lithium zinc orthogermanate (Pc), (011) surface
functional: r2SCAN+rVV10
remark: may be polar
surface energy σ: 1.1 J/m²

1T-silicon ditelluride, (011̄3) surface
functional: r2SCAN+D4
surface energy σ: 0.1 J/m²

CaSb₂Se₂F₄ (I4/mmm), (116) surface
functional: r²SCAN
remark: perhaps lowered by a distortion
surface energy σ: 0.2 J/m²

AgBiOS (P4/nmm), (001) surface
functional: r2SCAN+rVV10
surface energy σ: 0.8 J/m²

HoMgNi (P6̄2m), (101̄0) surface, spin polarization neglected
functional: GGA-PBEsol
surface energy σ: 1.1 J/m²

Th₅Rh₂ (C2/c), (401̄) surface
functional: r²SCAN
surface energy σ: 1.3 J/m²

HfTiZnN (P6₃mc), (101̄1) surface
functional: r²SCAN
surface energy σ: 1.8 J/m²

orthorhombic lanthanum orthochromite, (111) surface
functional: r²SCAN
remark: may be polar
surface energy σ: 1.8 J/m²

YTa₂N₄ (Pnma), (001) surface
functional: r²SCAN
surface energy σ: 1.6 J/m²

β-dialuminium titanium pentaoxide, (011) surface
functional: r2SCAN+rVV10
surface energy σ: 1.2 J/m²

half-Heusler ScPdBi, (100) surface
functional: r2SCAN+rVV10
remark: may be polar
surface energy σ: 1.4 J/m²

TaCo₃ (R3̄m), (022̄1) surface
functional: r²SCAN
surface energy σ: 2.7 J/m²

MgZn₂S₃ (Fdd2), (100) surface
functional: r2SCAN+rVV10
surface energy σ: 0.7 J/m²

Ni7GaSi16 (Fm-3m), (110) surface, no spin
functional: r²SCAN
surface energy σ: 1.0 J/m²

Y₂Rh₃Ge (R3̄m), (112̄6) surface
functional: r²SCAN
surface energy σ: 1.6 J/m²

ScFe6Sn6 (P6/mmm), (0001) surface
functional: r²SCAN
surface energy σ: 1.0 J/m²

Ca2Ge (Pnma), (102) surface
functional: r2SCAN+rVV10
surface energy σ: 0.9 J/m²

Pb2HfF8 (C2/m), (20-1) surface
functional: r2SCAN+rVV10
surface energy σ: 0.3 J/m²

Au₂SiO₃ (P2₁2₁2₁), (011) surface
functional: r²SCAN
surface energy σ: 0.3 J/m²

SrMg₈Cd₇Te₄Se₁₂ (P1), (1̄21) surface
functional: r²SCAN
surface energy σ: 0.4 J/m²

Cd2SeS (I-42d), (102) surface
functional: r²SCAN
surface energy σ: 0.4 J/m²

W15CoB16 (C2), (331) surface, no spin
functional: r²SCAN
surface energy σ: 2.6 J/m²

CuSi15B8P8 (C2), (100) surface
functional: r²SCAN
surface energy σ: 1.5 J/m²

Sr₂Pd₂Sb (C2/c), (100) surface
functional: r2SCAN+rVV10
surface energy σ: 0.8 J/m²